First-principles data

Within mBEEF, CaCoGe (P4/nmm) (under 3 GPa) is found to have a V/N of 18 A^3/atom. Au3Bi (Pmmn) was studied in r²SCAN, where its density equals 15.82 g/cc, its avg. NN distance rNN equals 2.884 angstrom, its b equals 5.897 angstrom, its unit-cell parameter c equals 6.281 angstrom and its mean Bi-site bond distance (CN = 12) equals 3.227 angstrom. Within GGA-PBEsol, MnFe2Pt2Pd5 (P4mm) (-1.6% biaxial strain in the (001) plane) is found to have a total magnetic moment per atom of 1.2 μB per atom. Within HSE06, In₂GaP₂As (Immm) (under 20 GPa) is found to have a calculated energy band gap of 0.0 eV.